Calculated properties

| crystal | symmetry | case | theory | result |
|---|---|---|---|---|
| Gd2Te3 (gadolinium sesquitelluride) | Pnma | - | LDA+U | maximum site-projected spin moment 6.905 Bohr magnetons |
| HfZr4CN4 | I4mm | titanium on the zirconium site (site 3 of 4), 1 in 20 | DFT (PBEsol) | density of electronic states g(E) within roughly 0.4 eV on either side of the Fermi level 0.286 states/eV per atom |